Computed values

Ga3AlPAs3 (Pmm2) (-0.75% uniaxial strain along [010]) was studied in r2SCAN, where its calculated lowest direct band-gap energy E_dir equals 1.475 eV.